Simulation summary

Within DFT (LDA), YIr5 [P6/mmm] is found to have a density of states within about 0.4 eV of the Fermi level of 1.246 states/eV per atom.
Neutral C at an interstitial site (C$_{i}$) in Sc$_{2}$NiIn [No. 123] (32-atom cell, from the pure elements) was studied in DFT-r2SCAN, where its defect formation energy equals -1.05 eV.
Within vdW-DF-cx, the (100) surface of TiIrCoGe [I-4m2] (9.6 Å film) is found to have a work function of 3.89 eV.
Sr$_{9}$In$_{3}$O$_{2}$ [No. 164] was studied in AM05, where its density of states within about 0.4 eV of the Fermi level equals 0.808 states/eV per atom.
TiRu$_{2}$Al [No. 123] was studied in DFT-r2SCAN, where its lattice constant a equals 3.035 Å and its lattice constant c equals 6.024 Å.
As measured, Cu2HgSnSe4 (I-42m) has a band gap of 0.17 eV (tetragonal). Within DFT-HSE06, stannite Cu$_{2}$HgSnSe$_{4}$ [No. 121] is found to have a calculated widest gap near the Fermi level of 0.359 eV and a calculated gap between filled and empty levels of 0.359 eV.
Within DFT-r2SCAN, substitutional Hf on the In site (Hf$_{In}$) in Ti$_{2}$InN [No. 194] (12.5% Hf) is found to have a lattice constant a of 3.060 Å, a lattice constant c of 14.14 Å, a mean distance from the doped site to its 12 nearest neighbours of 3.034 Å and a change in volume per atom of 0.186 %.
Within DFT-PBEsol, the (010) surface of Mg3LaY2Ir3 [Amm2] (12.5 Å film) is found to have a work function of 3.09 eV.
Y$_{4}$Pd$_{3}$Cu [No. 25] was studied in DFT-r2SCAN, where its density of states within about 0.4 eV of the Fermi level equals 0.647 states/eV per atom.
Within DFT-PBEsol, Pu$_{4}$SO$_{3}$F$_{4}$ [No. 121] (remark: doubtful: the cell and its end members may not have kept one structure) is found to have an energy of mixing from PuOF and PuSF in the P4/nmm structure of 93.39 meV/atom.
the Hf$_{2}$PtAu (0 0 1) surface [No. 11] (12.6 Å film) was studied in DFT-HSE06, where its calculated band gap equals 0.00 eV.
Within DFT-PBEsol, the strontium zirconium trioxide (0 0 1) surface [No. 15] (8.3 Å film) is found to have an ionization energy of 5.91 eV.